Simulation summary

Fe2Pt2Ni3(100) surface (#12), 8.1 Å film | r2SCAN (remark: doubtful: it includes the strain energy of another functional's geometry) | E_surf: 2.4 J/m2
rock-salt YN (Fm-3m), F substituting for N, 6.25% F | r2SCAN | lattice parameter a: 4.894 Å | average distance from the dopant site to its 6 nearest neighbors: 2.559 Å | ΔV_atom/V_atom: -0.103 %
LiCu2Ag2Zn4 (#71) | PBEsol | formation enthalpy: -0.1 eV atom⁻¹
ordered Sb2Se0.5Te2.5 (#8), neutral V_Te (site 2 of 5), 30-atom cell, from the pure elements | LDA (remark: doubtful: it includes the strain energy of another functional's geometry) | defect formation enthalpy ΔH_f: 1.7 eV
AgInSe2 (R-3m), Hg substituting for Ag, 1 in 7 | optB88-vdW | DOS within ~0.4 eV of E_F: 0.327 states/eV per atom
ZnMoO4, free-standing 2D crystal | LDA | electron affinity (EA): 5.0 eV
IrNi3Se8 (#164), free-standing 2D crystal, 1 layer | r2SCAN+D3(BJ) | average nearest-neighbor distance: 2.388 Å | height difference Δz between the highest and lowest atoms: 2.636 Å | lattice parameter a: 6.990 Å
MoNi2Zn (#123) | PBEsol | minimum optical phonon frequency ω_min at the Γ point (imaginary modes negative): 143.9 cm-1
UOs3B2 (#191), neutral V_Os, 36-atom cell | PBEsol | spin polarisation in the vicinity of the Fermi level: 22.12 %
ZnGa4GeN6 (#8), Sn_Ga (site 1 of 2), 1 in 12 | PET-OMat-S (machine-learned potential) | substitution energy E_sub: 2.0 eV
CaFePN (#129), Na_Ca, 1 in 8 | r2SCAN | lattice parameter a: 3.638 Å | c-axis lattice parameter: 8.052 Å | average distance from the dopant site to its 5 nearest neighbors: 2.584 Å | ΔV_atom/V_atom: 0.018 %
MoRh2Al(110) surface (#123), 4.0 Å film | PBEsol | E_surf: 2.6 J/m2
MgHgI2 (P63/mmc), neutral I vacancy, 32-atom cell, from the pure elements | r2SCAN | defect formation enthalpy ΔH_f: 3.5 eV
LaNiO3(010) surface (#15), 8.2 Å film | HISS | net magnetization: 0.2 μB per atom
Ba2Zr6O13 (#12), neutral V_Ba, 42-atom cell, from the pure elements | r2SCAN | defect formation enthalpy ΔH_f: 1.3 eV
Ca2Mg3Y (#123) | LDA (remark: doubtful: it includes the strain energy of another functional's geometry) | formation enthalpy: -0.1 eV atom⁻¹
SrMgHfPt2 (I-4m2), (100) surface, 6.5 Å film | HSE06 | calculated band gap: 0.0 eV
Ta4Mn(110) surface (#87), 5.1 Å film | PBEsol+DMFT | maximum long-time d-shell magnetic moment in the paramagnetic phase: 0.223 Bohr magnetons | largest instantaneous d-shell magnetic moment: 1.848 Bohr magnetons | mass enhancement m*/m: 1.041
Ga4Al4TeSe7 (#156), Zn_Ga (site 2 of 4), 1 in 16 | r2SCAN+D3(BJ) | lattice parameter a: 3.799 Å | c-axis lattice parameter: 32.32 Å | average distance from the dopant site to its 4 nearest neighbors: 2.453 Å | ΔV_atom/V_atom: -0.709 %
LiSrP(11-20) surface (#187), 6.4 Å film | HISS | electron affinity (EA): 2.7 eV
Ca3LaAu4 (#229), neutral V_Au, 32-atom cell | WC | DOS within ~0.4 eV of E_F: 0.687 states/eV per atom
Fe2Ni3 (#12) | r2SCAN | polycrystalline longitudinal sound velocity: 5.863 km/s | polycrystalline transverse sound velocity: 2.917 km/s | Debye temperature Θ_D from the average sound velocity: 437.1 K
Hg3ZnTe4 (R3m), V substituting for Zn, 1 in 4 | SevenNet-0 (machine-learned potential) | substitution energy E_sub: 0.8 eV
SnPtSe4 (#12), free-standing 2D crystal, 1 layer | optB88-vdW | calculated band gap: 0.9 eV